Formula & Symmetry & Case & Method & Remark & Result \\
\hline
Ni2In3 & P-3m1 & -2.4% uniaxial strain parallel to [0001] & r²SCAN & - & density of states within about 0.2 eV of the Fermi level 0.328 states/eV per atom; uniaxial stress, positive in tension -4.420 GPa \\
BaMg2Pd & Cmcm & - & HSE06 & doubtful: it includes the strain energy of another functional's geometry & formation energy -0.51 eV per atom \\
Cs2FeF5 & P4/mmm & - & PBEsol & - & volume 21.4 Å³ per atom \\
CoAg4Cu3 & P3m1 & - & PBEsol & - & formation energy 0.20 eV per atom \\
Rb3K2LiAs2 & R-3m & - & HSE06 & - & density 2.942 g/cm³; mean distance to the nearest neighbour 3.132 Å; lattice constant a 5.869 Å; lattice constant c 27.90 Å; mean distance from the As site to its first shell of neighbours 2.458 Å \\
BeCd5Te6 & P3m1 & (11-20)-plane biaxial strain: +1.2% & PET-MAD-S 1.6 (machine-learned potential) & - & volume 33.5 Å³ per atom \\
Ba5N2SeS & Cm & with the lattice vectors of Sr5N2SeS & GLLB-SC & - & theoretical smallest direct gap 2.155 eV \\
TiPt3Au2 & Cmmm & - & r2SCAN+SOC & - & volume 15.8 Å³ per atom \\
TeAsBr & C2/m & - & r2SCAN+rVV10 & - & formation energy -0.33 eV per atom \\
Cs2NaGaBr6 & Fm-3m & - & PBEsol & doubtful & hole mass (harmonic mean over directions) 1.164 m_e \\
Li8Pb & I4/mmm & - & PBEsol & - & density of states within about 0.2 eV of the Fermi level 0.397 states/eV per atom; elastic constant C11 40.10 GPa; elastic constant C12 0.61 GPa; elastic constant C13 10.38 GPa; elastic constant C33 41.26 GPa; elastic constant C44 12.23 GPa \\
ReZr2S2Se4 & P3m1 & - & rev-vdW-DF2 & - & formation energy -0.85 eV per atom \\
LaY2Co2B2O3 & I4/mmm & (001)-plane biaxial strain: +0.5% & r²SCAN & - & density of states within about 0.2 eV of the Fermi level 0.289 states/eV per atom; energy relative to the unstrained cell 0.627 meV/atom; mean in-plane stress, positive in tension 1.682 GPa \\
TaRh6Ga & P4/mmm & - & PBEsol & - & volume 13.9 Å³ per atom \\
BeHg3TeS3 & Amm2 & - & BEEF-vdW & - & volume 26.4 Å³ per atom \\
Au2CoSn & F-43m & - & optPBE-vdW & - & volume 17.8 Å³ per atom \\
Sr3Ca3HfO8 & C2/m & +2% uniaxial strain parallel to [001] & CHGNet 0.3.0 (machine-learned potential) & - & energy relative to the unstrained cell 2.099 meV/atom; uniaxial stress, positive in tension 2.082 GPa \\
Ag2CdZn3Ga2S8 & P1 & at 8 GPa & SevenNet-l3i5+D3(BJ) (machine-learned potential) & - & volume 19.2 Å³ per atom \\
TiAg5 & P4/mmm & - & MACE-MPA-0 (machine-learned potential) & without LO-TO splitting & highest zone-center phonon 192 cm⁻¹ \\
RbCoS2 & R-3m & - & PET-OMat-S (machine-learned potential) & - & formation energy -0.58 eV per atom \\
ReFe & Pmma & on the lattice of MnFe & PBEsol & - & theoretical band gap 0.00 eV \\
ZrAl3-type Pd3In & - & +0.5% uniaxial strain parallel to [001] & PET-OMat-S (machine-learned potential) & - & energy relative to the unstrained cell 0.074 meV/atom; uniaxial stress, positive in tension 0.306 GPa \\
PbSn2Te3 & P-3m1 & - & HSE06 & - & theoretical band gap 0.52 eV \\
lithium tetraselenophosphate (Li3PSe4) & Pmn21 & - & LDA & doubtful: it includes the strain energy of another functional's geometry & formation energy -0.75 eV per atom \\